{"compound": "gas-phase oxidative addition Ir(C2H4)Cp + H2O → IrH(C2H4)Cp(OH)", "method": "ωB97X-D3(BJ)", "distance in the product between the formerly bonded O and H atoms [Å]": 2.40, "O–H Mayer bond order in the product (broken bond)": 0.00, "r(Ir–O) for the bond formed in the product [Å]": 2.03, "Ir–O Mayer bond order in the product (new bond)": 0.80, "r(Ir–H) for the bond formed in the product [Å]": 1.58, "Ir–H Mayer bond order in the product (new bond)": 0.86}
{"compound": "gas-phase reaction CH3CH2OH + Si(O)(OSiH3)3 → CH3CHOH + Si(OH)(OSiH3)3", "system": "second reactant: a molecular model of a non-bridging oxygen, which is an Si-O radical; surface modeled: silica", "method": "ωB97X-D3(BJ)", "O-H distance (new bond, second product) [Å]": 0.96, "Mayer bond order of the new O-H bond in the second product": 0.93, "Hirshfeld atomic charge of oxygen at the reaction centre in the second product [e]": -0.31}
{"compound": "gaseous HOF⁺", "system": "doublet, cation of: hypofluorous acid", "method": "ωB97X-D3(BJ)", "O–H interatomic distance [Å]": 1.017, "O–F interatomic distance [Å]": 1.289, "F–O–H valence angle [°]": 105}
{"compound": "reactant complex (RC) of the oxidative addition RhCl(CO)(g) + CH3OH(g) → RhH(CH3O)Cl(CO)(g)", "system": "triplet electronic state", "method": "ωB97X-D3(BJ)", "O-H bond length (bond that breaks during the reaction) [Å]": 0.97, "O-H Mayer bond order (bond broken by the reaction)": 0.93, "distance between the Rh and O atoms that become bonded in the reaction [Å]": 2.41, "Mayer bond order for the rhodium–oxygen bond established in the course of the reaction": 0.22, "distance between the Rh and H atoms that become bonded in the reaction [Å]": 2.58, "Mayer bond order for the rhodium–hydrogen bond established in the course of the reaction": 0.00}
{"compound": "gas-phase oxidative addition Ru(C2H5)Cp(CO) + CH3OH → RuH(C2H5)(CH3O)Cp(CO)", "method": "ωB97X-D3(BJ)", "remark": "a species has a lower, rearranged form", "distance in the product between the formerly bonded O and H atoms [Å]": 2.24, "O–H Mayer bond order in the product (broken bond)": 0.02, "r(Ru–O) for the bond formed in the product [Å]": 2.02, "Ru–O Mayer bond order in the product (new bond)": 0.73, "r(Ru–H) for the bond formed in the product [Å]": 1.58, "Ru–H Mayer bond order in the product (new bond)": 0.78}